1. CrAg₇O₁₂(100) surface (space group F4̄3m), spin-restricted: r2SCAN meta-GGA surface formation energy 0.7 J/m²
2. SrBa₂TeO₆(112̄0) surface (space group R3̄): r2SCAN meta-GGA surface formation energy 1.1 J/m²